Calculated properties

We ran HSEsol on NbNiTe5 (Cmcm) and found that its DOS near E_F (about ±0.4 eV) is 0.259 states/eV per atom.

We ran r2SCAN on monoclinic As₄Te₃ (C2/m, monoclinic) (remark: doubtful: it relaxed to a cell whose proportions differ from the given one's by over 8%) and found that its atomic volume is 26.9 Å^3/atom.

When the (110) surface plane of tetragonal LaRhGe (I4₁md, tetragonal) (6.1 Å thick layer) is calculated with HISS+SOC, the DOS near E_F (about ±0.2 eV) is 0.433 states/eV per atom.

When Cd substituting for Li in K5LiSb2 (R-3m) (1 in 4) is calculated with r2SCAN+rVV10 (remark: doubtful), the substitution energy is 1.08 eV.

We ran PBEsol on the (110) surface plane of cubic Ba₂CaSeO₆ (Fm-3m, cubic) (8.7 Å thick layer) and found that its CBM depth below vacuum is 3.31 eV.

When a film with its surfaces parallel to the (100) planes of MgHfBi (thickness ≈ 11 Å, indexed as {110} in the underlying tetragonal cell) is calculated with r2SCAN, the work function Φ is 3.98 eV.

When tetragonal Na₃GaI₄ (I4/mmm, tetragonal) is calculated with PBEsol, the elastic stiffness coefficient c13 is 6.64 GPa, the elastic stiffness coefficient c33 is 40.39 GPa, the elastic stiffness coefficient c44 is 5.77 GPa, the polycrystalline Poisson's ratio ν (Hill average) is 0.283, the polycrystalline longitudinal elastic wave velocity v_l is 2.732 km/s and the shear sound speed (polycrystalline) is 1.503 km/s.

We ran r2SCAN on the (110) surface of ThNiPb (F-43m) (7.0 Å film) and found that its work function Φ is 3.55 eV.